gaseous BH3, name: borane
functional: CCSD(T)//ωB97X-D3(BJ)
vertical ionization energy: 13.29 eV
adiabatic ionization energy: 11.98 eV

gaseous SiMe2(NEt2), name: (diethylamido)dimethylsilicon
functional: r2SCAN-D4//ωB97X-D3(BJ)
remark: not checked against measurements
vertical ionization energy: 6.29 eV
adiabatic ionization energy: 5.40 eV
vertical electron affinity: 0.03 eV
adiabatic electron affinity: 0.70 eV
anion vertical detachment energy: 1.45 eV

gaseous YCl2(NHMe), name: dichloro(methylamido)yttrium
functional: CCSD(T)//ωB97X-D3(BJ)
remark: not checked against measurements
vertical ionization energy: 9.17 eV
adiabatic ionization energy: 8.43 eV
vertical electron affinity: 0.85 eV
adiabatic electron affinity: 1.06 eV
anion vertical detachment energy: 1.23 eV

gaseous Ir(CO)(NO), name: carbonyl(nitrosyl)iridium
functional: r2SCAN-D4//ωB97X-D3(BJ)
remark: not checked against measurements; the double hybrid and the other functionals disagree
vertical ionization energy: 8.98 eV
adiabatic ionization energy: 8.79 eV
adiabatic electron affinity: 1.64 eV

gaseous SiBr3I, name: tribromoiodosilane
functional: ωB97M-V//ωB97X-D3(BJ)
vertical ionization energy: 9.93 eV
adiabatic ionization energy: 9.66 eV

gaseous SbH, name: antimony monohydride
functional: B2GP-PLYP-D3(BJ)//ωB97X-D3(BJ)
remark: not checked against measurements
vertical ionization energy: 8.58 eV
adiabatic ionization energy: 8.58 eV
vertical electron affinity: 1.16 eV
adiabatic electron affinity: 1.17 eV
anion vertical detachment energy: 1.16 eV

gaseous SnCl3(NC4H8), name: trichloro(pyrrolidino)tin
functional: ωB97M-V//ωB97X-D3(BJ)
remark: not checked against measurements
vertical ionization energy: 8.90 eV
vertical electron affinity: 0.49 eV
adiabatic electron affinity: 2.00 eV
anion vertical detachment energy: 3.37 eV

gaseous Ta(NtBu)F2, name: (tert-butylimido)difluorotantalum
functional: r2SCAN-D4//ωB97X-D3(BJ)
remark: not checked against measurements
vertical ionization energy: 8.41 eV
adiabatic ionization energy: 7.79 eV
vertical electron affinity: 1.20 eV
adiabatic electron affinity: 1.24 eV
anion vertical detachment energy: 1.31 eV

gaseous SeI4, name: selenium tetraiodide
functional: PBE0-D3(BJ)//ωB97X-D3(BJ)
remark: not checked against measurements
vertical ionization energy: 8.29 eV
adiabatic ionization energy (the cation is rearranged): 7.56 eV
adiabatic electron affinity (the anion is rearranged): 3.81 eV

gaseous SiMe2(NHtBu), name: (tert-butylamido)dimethylsilicon
functional: r2SCAN-D4//ωB97X-D3(BJ)
remark: not checked against measurements
vertical ionization energy: 6.52 eV
adiabatic ionization energy: 5.49 eV
vertical electron affinity: 0.11 eV
adiabatic electron affinity: 0.69 eV
anion vertical detachment energy: 1.45 eV

gaseous GeMe3(OSiMe3), name: trimethyl(trimethylsiloxy)germane
functional: PBE0-D3(BJ)//ωB97X-D3(BJ)
remark: not checked against measurements
vertical ionization energy: 9.07 eV
adiabatic ionization energy: 8.62 eV

gaseous Mg(SiH3)Cl, name: chloro(silyl)magnesium
functional: ωB97M-V//ωB97X-D3(BJ)
remark: not checked against measurements
vertical ionization energy: 9.76 eV
adiabatic ionization energy: 9.07 eV
vertical electron affinity: 0.11 eV
adiabatic electron affinity: 0.75 eV
anion vertical detachment energy: 1.38 eV

gaseous AlF2(NH2), name: amidodifluoroaluminium
functional: ωB97M-V//ωB97X-D3(BJ)
vertical ionization energy: 10.80 eV

gaseous WOCl4(OMe2), name: tetrachloro(dimethyl ether)oxotungsten
functional: r2SCAN-D4//ωB97X-D3(BJ)
remark: not checked against measurements
vertical ionization energy: 9.89 eV
adiabatic ionization energy: 9.63 eV
vertical electron affinity: 2.77 eV
adiabatic electron affinity: 3.04 eV
anion vertical detachment energy: 3.21 eV

gaseous MoCp(allyl)(CO), name: (allyl)(carbonyl)(cyclopentadienyl)molybdenum
functional: B2GP-PLYP-D3(BJ)//ωB97X-D3(BJ)
remark: not checked against measurements; a ground state's spin is unsure
vertical ionization energy: 6.97 eV
adiabatic ionization energy: 6.36 eV
vertical electron affinity: 1.01 eV
adiabatic electron affinity: 1.34 eV

gaseous CuCp(thf), name: (cyclopentadienyl)(tetrahydrofuran)copper
functional: PBE0-D3(BJ)//ωB97X-D3(BJ)
remark: not checked against measurements
vertical ionization energy: 6.80 eV

gaseous Ir(MeCp)(CO)2, name: dicarbonyl(methylcyclopentadienyl)iridium
functional: PBE0-D3(BJ)//ωB97X-D3(BJ)
remark: not checked against measurements
vertical ionization energy: 7.52 eV
adiabatic ionization energy: 7.23 eV
adiabatic electron affinity: 0.23 eV
anion vertical detachment energy: 1.27 eV

gaseous Sc(OMe)2, name: dimethoxoscandium
functional: B2GP-PLYP-D3(BJ)//ωB97X-D3(BJ)
remark: not checked against measurements
vertical ionization energy: 5.79 eV
adiabatic ionization energy: 5.71 eV
vertical electron affinity: 0.57 eV
adiabatic electron affinity: 0.63 eV
anion vertical detachment energy: 0.64 eV

gaseous SiMe2Ph, name: dimethyl(phenyl)silicon
functional: B2GP-PLYP-D3(BJ)//ωB97X-D3(BJ)
remark: not checked against measurements
vertical ionization energy: 6.75 eV
adiabatic ionization energy: 5.81 eV
vertical electron affinity: 0.61 eV
adiabatic electron affinity: 1.09 eV
anion vertical detachment energy: 1.60 eV

gaseous Rh(OH), name: hydroxorhodium
functional: ωB97M-V//ωB97X-D3(BJ)
remark: not checked against measurements
vertical ionization energy: 8.46 eV

gaseous CF2=CFCH=CH2, name: 1,1,2-trifluoro-1,3-butadiene
functional: ωB97M-V//ωB97X-D3(BJ)
vertical ionization energy: 9.12 eV
adiabatic ionization energy: 8.75 eV
adiabatic electron affinity: 0.02 eV

gaseous AlFCl, name: chlorofluoroaluminium
functional: ωB97M-V//ωB97X-D3(BJ)
remark: not checked against measurements
vertical ionization energy: 9.03 eV
vertical electron affinity: 1.84 eV
adiabatic electron affinity: 2.28 eV
anion vertical detachment energy: 2.70 eV

gaseous InH3, name: indium trihydride
functional: PBE0-D3(BJ)//ωB97X-D3(BJ)
remark: not checked against measurements
vertical ionization energy: 10.46 eV
adiabatic ionization energy (the cation is in loosely held pieces): 9.46 eV
vertical electron affinity: 0.39 eV
adiabatic electron affinity: 0.58 eV
anion vertical detachment energy: 1.16 eV

gaseous LuO, name: lutetium monoxide
functional: PBE0-D3(BJ)//ωB97X-D3(BJ)
remark: not checked against measurements
vertical ionization energy: 6.92 eV
adiabatic ionization energy: 6.89 eV
vertical electron affinity: 1.44 eV
adiabatic electron affinity: 1.48 eV
anion vertical detachment energy: 1.52 eV